formula  space group  theory  average volume per atom [Å^3/atom]
Ta-Ru-Be compound TaRuBe<sub>4</sub>  F-43m, no. 216  r2SCAN meta-GGA  10.2
V<sub>10</sub>Ge<sub>3</sub>Si<sub>3</sub>  Fmm2, no. 42  r2SCAN meta-GGA  13.4
AcGaO3  R-3c  r2SCAN meta-GGA  12.3
MgPt<sub>3</sub>O<sub>6</sub> (magnesium platinum oxide)  Cmmm, no. 65  r2SCAN meta-GGA  11.2